Computed values

Q: What does DD-RSH-CAM give for Bi_Mg in ordered Mg0.75Cd0.25Te (P-43m, No. 215) (an ordered alloy)?
A: The distance from the Bi atom to its nearest neighbour, Te (charge +2) is 2.93 Å, the displacement of the Bi atom from the lattice site (charge +2) is 0.01 Å, the distance from the Bi atom to its nearest neighbour, Te (charge 0) is 3.00 Å, the displacement of the Bi atom from the lattice site (charge 0) is 0.78 Å, the distance from the Bi atom to its nearest neighbour, Te (charge -1) is 3.03 Å and the displacement of the Bi atom from the lattice site (charge -1) is 1.06 Å.